GGA-PBE gives the (11-20) surface of InGaNAs in R3m, No. 160 (7.4 Å thick film) an IP of 4.59 eV. vdW-DF-cx predicts that the (100) surface of IrPtSi$_2$ in Pmn2$_1$, No. 31 (3.5 Å thick film) has an E$_{vac}$ − E$_F$ of 4.79 eV. GGA-PBE predicts that the (0001) surface of Ti in P6/mmm, No. 191 (15.8 Å thick film) has a DOS within ~0.2 eV of E$_F$ of 1.161 states/eV per atom. HSE06+D4 predicts that ordered AlP$_{0.5}$As$_{0.5}$ in R3m, No. 160 has a theoretical widest DOS gap near the Fermi level E$_F$ of 2.070 eV and a theoretical energy gap between occupied and unoccupied states of 2.070 eV.